Calculated properties

crystal & space group & method & remark & average volume per atom [Å³ per atom] \\
\hline
TiMoSi$_{2}$ & Pmm2 & MACE-MPA-0 (machine-learned potential) & doubtful: it relaxed to a cell whose proportions differ from the given one's by over 8% & 14.3 \\